Computed values

When FeCoP2 [Pmn2_1, orthorhombic] is calculated with r²SCAN, the Fe 3d partial density of states at the Fermi level per eV per Fe atom is 0.49, the Co 3d partial density of states at the Fermi level per eV per Co atom is 0.24 and the P 3p partial density of states at the Fermi level per eV per P atom is 0.083.
When In4Ga3Sn [Pc, monoclinic] is calculated with r²SCAN, the In 5s partial density of states at the Fermi level per eV per In atom is 0.11, the In 5p partial density of states at the Fermi level per eV per In atom is 0.30, the Ga 4s partial density of states at the Fermi level per eV per Ga atom is 0.085, the Ga 4p partial density of states at the Fermi level per eV per Ga atom is 0.30, the Sn 5s partial density of states at the Fermi level per eV per Sn atom is 0.096 and the Sn 5p partial density of states at the Fermi level per eV per Sn atom is 0.36.
When Pt5Au3 [Pmmm, orthorhombic] is calculated with r²SCAN, the Pt 5d partial density of states at the Fermi level per eV per Pt atom is 1.26 and the Au 5d partial density of states at the Fermi level per eV per Au atom is 0.28.
When Y6Ge2BiSe3 [C2/m, monoclinic] is calculated with r2SCAN+rVV10, the Y 4d partial density of states at the Fermi level per eV per Y atom is 0.30, the Ge 4s partial density of states at the Fermi level per eV per Ge atom is 0.001, the Ge 4p partial density of states at the Fermi level per eV per Ge atom is 0.076, the Bi 6s partial density of states at the Fermi level per eV per Bi atom is 0.001, the Bi 6p partial density of states at the Fermi level per eV per Bi atom is 0.083 and the Se 4p partial density of states at the Fermi level per eV per Se atom is 0.038.
We ran r2SCAN+rVV10 on BaPdPtSb2 [I4/mmm, tetragonal] and found that its Ba 5d partial density of states at the Fermi level per eV per Ba atom is 0.29, its Pd 4d partial density of states at the Fermi level per eV per Pd atom is 0.19, its Pt 5d partial density of states at the Fermi level per eV per Pt atom is 0.27, its Sb 5s partial density of states at the Fermi level per eV per Sb atom is 0.052 and its Sb 5p partial density of states at the Fermi level per eV per Sb atom is 0.40.
When ScIr2Si2 [P4/nmm, tetragonal] is calculated with r²SCAN, the Sc 3d partial density of states at the Fermi level per eV per Sc atom is 0.77, the Ir 5d partial density of states at the Fermi level per eV per Ir atom is 0.31 and the Si 3p partial density of states at the Fermi level per eV per Si atom is 0.28.
When FrAuSn2 [Cmcm, orthorhombic] is calculated with r²SCAN, the Au 5d partial density of states at the Fermi level per eV per Au atom is 0.040, the Sn 5s partial density of states at the Fermi level per eV per Sn atom is 0.011 and the Sn 5p partial density of states at the Fermi level per eV per Sn atom is 0.28.
When YMgPdIn [F-43m, cubic] is calculated with r²SCAN, the Y 4d partial density of states at the Fermi level per eV per Y atom is 0.90, the Pd 4d partial density of states at the Fermi level per eV per Pd atom is 0.32, the In 5s partial density of states at the Fermi level per eV per In atom is 0.025 and the In 5p partial density of states at the Fermi level per eV per In atom is 0.53.
We ran r²SCAN on Y5AuIn4 [P4/mmm, tetragonal] and found that its Y 4d partial density of states at the Fermi level per eV per Y atom is 0.82, its Au 5d partial density of states at the Fermi level per eV per Au atom is 0.13, its In 5s partial density of states at the Fermi level per eV per In atom is 0.041 and its In 5p partial density of states at the Fermi level per eV per In atom is 0.28.
We ran r2SCAN+rVV10 on La8PTe4S3 [R-3m, rhombohedral] and found that its La 5d partial density of states at the Fermi level per eV per La atom is 0.51, its La 4f partial density of states at the Fermi level per eV per La atom is 0.098, its P 3p partial density of states at the Fermi level per eV per P atom is 0.044, its Te 5s partial density of states at the Fermi level per eV per Te atom is 0.002, its Te 5p partial density of states at the Fermi level per eV per Te atom is 0.051 and its S 3p partial density of states at the Fermi level per eV per S atom is 0.030.
When MoFeRh6 [P4/mmm] is calculated with r²SCAN, the Mo 4d partial density of states at the Fermi level per eV per Mo atom is 0.61, the Fe 3d partial density of states at the Fermi level per eV per Fe atom is 0.35 and the Rh 4d partial density of states at the Fermi level per eV per Rh atom is 0.61.
We ran r²SCAN on Y3NiPt2Zn3 [P-62m] and found that its Y 4d partial density of states at the Fermi level per eV per Y atom is 1.07, its Ni 3d partial density of states at the Fermi level per eV per Ni atom is 0.59, its Pt 5d partial density of states at the Fermi level per eV per Pt atom is 0.17 and its Zn 3d partial density of states at the Fermi level per eV per Zn atom is 0.009.
We ran r²SCAN on Ca2LaSi4 [Immm, orthorhombic] and found that its Ca 3d partial density of states at the Fermi level per eV per Ca atom is 0.40, its La 5d partial density of states at the Fermi level per eV per La atom is 0.57, its La 4f partial density of states at the Fermi level per eV per La atom is 0.14 and its Si 3p partial density of states at the Fermi level per eV per Si atom is 0.23.
We ran r²SCAN on Sc2Co3Ge5 [Cmc2_1, orthorhombic] and found that its Sc 3d partial density of states at the Fermi level per eV per Sc atom is 0.41, its Co 3d partial density of states at the Fermi level per eV per Co atom is 0.75, its Ge 4s partial density of states at the Fermi level per eV per Ge atom is 0.026 and its Ge 4p partial density of states at the Fermi level per eV per Ge atom is 0.21.
We ran r²SCAN on ordered Ba0.5Ca0.5Cu [Amm2, orthorhombic] and found that its Ba 5d partial density of states at the Fermi level per eV per Ba atom is 1.05, its Ca 3d partial density of states at the Fermi level per eV per Ca atom is 0.42 and its Cu 3d partial density of states at the Fermi level per eV per Cu atom is 0.062.
We ran r²SCAN on MgPd5P [P4/mmm, tetragonal] and found that its Pd 4d partial density of states at the Fermi level per eV per Pd atom is 0.15 and its P 3p partial density of states at the Fermi level per eV per P atom is 0.32.
When CaGa2 [P6_3/mmc, hexagonal] is calculated with r²SCAN, the Ca 3d partial density of states at the Fermi level per eV per Ca atom is 0.11, the Ga 4s partial density of states at the Fermi level per eV per Ga atom is 0.013 and the Ga 4p partial density of states at the Fermi level per eV per Ga atom is 0.059.
We ran r²SCAN on Pt3Sn2Ge2 [C2/m, monoclinic] and found that its Pt 5d partial density of states at the Fermi level per eV per Pt atom is 0.16, its Sn 5s partial density of states at the Fermi level per eV per Sn atom is 0.046, its Sn 5p partial density of states at the Fermi level per eV per Sn atom is 0.45, its Ge 4s partial density of states at the Fermi level per eV per Ge atom is 0.053 and its Ge 4p partial density of states at the Fermi level per eV per Ge atom is 0.25.
We ran r²SCAN on La5RuAg2 [Pbam, orthorhombic] and found that its La 5d partial density of states at the Fermi level per eV per La atom is 1.05, its La 4f partial density of states at the Fermi level per eV per La atom is 0.096, its Ru 4d partial density of states at the Fermi level per eV per Ru atom is 0.21 and its Ag 4d partial density of states at the Fermi level per eV per Ag atom is 0.053.
When Ni12AlGe3 [P4/mmm, tetragonal] is calculated with r²SCAN, the Ni 3d partial density of states at the Fermi level per eV per Ni atom is 0.70, the Al 3p partial density of states at the Fermi level per eV per Al atom is 0.049, the Ge 4s partial density of states at the Fermi level per eV per Ge atom is 0.009 and the Ge 4p partial density of states at the Fermi level per eV per Ge atom is 0.068.
When Au4GeP10 [R3m, rhombohedral] is calculated with r²SCAN, the Au 5d partial density of states at the Fermi level per eV per Au atom is 0.071, the Ge 4s partial density of states at the Fermi level per eV per Ge atom is 0.083, the Ge 4p partial density of states at the Fermi level per eV per Ge atom is 0.087 and the P 3p partial density of states at the Fermi level per eV per P atom is 0.075.
We ran r2SCAN+rVV10 on Tl3YSn2Se6 [C2/m] and found that its Tl 6s partial density of states at the Fermi level per eV per Tl atom is 0.070, its Tl 6p partial density of states at the Fermi level per eV per Tl atom is 0.21, its Y 4d partial density of states at the Fermi level per eV per Y atom is 0.58, its Sn 5s partial density of states at the Fermi level per eV per Sn atom is 0.79, its Sn 5p partial density of states at the Fermi level per eV per Sn atom is 0.032 and its Se 4p partial density of states at the Fermi level per eV per Se atom is 0.46.
When MgHf3Mn2 [P4/mmm, tetragonal] is calculated with r²SCAN, the Hf 5d partial density of states at the Fermi level per eV per Hf atom is 0.22 and the Mn 3d partial density of states at the Fermi level per eV per Mn atom is 0.23.
When Sc3Al2 [P4_2/mnm, tetragonal] is calculated with r²SCAN, the Sc 3d partial density of states at the Fermi level per eV per Sc atom is 0.91 and the Al 3p partial density of states at the Fermi level per eV per Al atom is 0.22.
When YGaAl4 [Immm, orthorhombic] is calculated with r²SCAN, the Y 4d partial density of states at the Fermi level per eV per Y atom is 0.55, the Ga 4s partial density of states at the Fermi level per eV per Ga atom is 0.092, the Ga 4p partial density of states at the Fermi level per eV per Ga atom is 0.26 and the Al 3p partial density of states at the Fermi level per eV per Al atom is 0.25.
We ran r²SCAN on La2Pt4Ge3Bi [P-4m2, tetragonal] and found that its La 5d partial density of states at the Fermi level per eV per La atom is 0.71, its La 4f partial density of states at the Fermi level per eV per La atom is 0.11, its Pt 5d partial density of states at the Fermi level per eV per Pt atom is 0.38, its Ge 4s partial density of states at the Fermi level per eV per Ge atom is 0.059, its Ge 4p partial density of states at the Fermi level per eV per Ge atom is 0.49 and its Bi 6s partial density of states at the Fermi level per eV per Bi atom is 0.074.
When YSc2PdO [P4/mmm, tetragonal] is calculated with r²SCAN, the Y 4d partial density of states at the Fermi level per eV per Y atom is 1.04, the Sc 3d partial density of states at the Fermi level per eV per Sc atom is 1.42, the Pd 4d partial density of states at the Fermi level per eV per Pd atom is 0.30 and the O 2p partial density of states at the Fermi level per eV per O atom is 0.024.
We ran r²SCAN on Sr2MnInS5 [Cmc2_1, orthorhombic] and found that its Sr 4d partial density of states at the Fermi level per eV per Sr atom is 0.014, its Mn 3d partial density of states at the Fermi level per eV per Mn atom is 0.20, its In 5s partial density of states at the Fermi level per eV per In atom is 0.00, its In 5p partial density of states at the Fermi level per eV per In atom is 0.004 and its S 3p partial density of states at the Fermi level per eV per S atom is 0.098.
When Sr4Rh7P6 [Im-3m, cubic] is calculated with r²SCAN, the Sr 4d partial density of states at the Fermi level per eV per Sr atom is 0.19, the Rh 4d partial density of states at the Fermi level per eV per Rh atom is 0.27 and the P 3p partial density of states at the Fermi level per eV per P atom is 0.22.
We ran r2SCAN+rVV10 on Tl3NpSn2Te6 [C2/m] and found that its Tl 6s partial density of states at the Fermi level per eV per Tl atom is 0.14, its Tl 6p partial density of states at the Fermi level per eV per Tl atom is 0.10, its Np 6d partial density of states at the Fermi level per eV per Np atom is 0.60, its Np 5f partial density of states at the Fermi level per eV per Np atom is 0.98, its Sn 5s partial density of states at the Fermi level per eV per Sn atom is 0.58 and its Sn 5p partial density of states at the Fermi level per eV per Sn atom is 0.042.
When BaRhIrGe2 [I-4m2] is calculated with r²SCAN, the Ba 5d partial density of states at the Fermi level per eV per Ba atom is 0.15, the Rh 4d partial density of states at the Fermi level per eV per Rh atom is 0.20, the Ir 5d partial density of states at the Fermi level per eV per Ir atom is 0.19, the Ge 4s partial density of states at the Fermi level per eV per Ge atom is 0.036 and the Ge 4p partial density of states at the Fermi level per eV per Ge atom is 0.18.
We ran r²SCAN on Mg2RhAu6 [C2/m, monoclinic] and found that its Rh 4d partial density of states at the Fermi level per eV per Rh atom is 0.87 and its Au 5d partial density of states at the Fermi level per eV per Au atom is 0.082.